Computed values

* Ac4TeSeS4 (space group #10), gap: HSE06, wavelength: 589, thickness: 500: an independent-particle absorption spectrum with spin-orbit coupling (r2SCAN, with HSE06's shift) calculated height of the onset of absorption above the band gap with spin-orbit coupling 0.41 eV, refractive index at 589 nm with spin-orbit coupling 2.54, birefringence at 589 nm with spin-orbit coupling 0.038